First-principles data

the sublimation Ga2(mmp)2(Me)4(s) → Ga2(mmp)2(Me)4(g), molecular crystal, space group P21/c, 2 formula units per primitive cell, hypothetical packing copied from the In analogue by rev-vdW-DF2 (remark: this method missed its lab check on differences between like compounds) => change in zero-point energy on sublimation -4.2 kJ/mol
solid Si3O2Cl8 (SMILES Cl[Si](Cl)(Cl)O[Si](Cl)(Cl)O[Si](Cl)(Cl)Cl), molecular crystal, space group Pnma, Z = 4 by rev-vdW-DF2 (remark: this method missed its lab check on differences between like compounds) => change in zero-point energy on sublimation -1.9 kJ/mol
solid Ni(C12H28NP2Te)2 (C12H28NP2Te has SMILES CC(C)P(N=P([Te-])(C(C)C)C(C)C)C(C)C), molecular crystal, space group P-1, 1 formula unit per primitive cell by rev-vdW-DF2 (remark: this method missed its lab check on differences between like compounds) => change in zero-point energy on sublimation -5.6 kJ/mol
solid Ru(C5H7O2)3, type: molecular crystal, space group: P21/c, Z (primitive): 4, model: ordered (actual crystal disordered) by rev-vdW-DF2 (remark: this method missed its lab check on differences between like compounds) => change in zero-point energy on sublimation -5.4 kJ/mol